Calculated properties

compound & space group & method & electronic DOS in a window of about ±0.2 eV centered on the Fermi energy [states/eV per atom] \\
\hline
B5N3P2 & R3m & DFT-LDA & 0.057 \\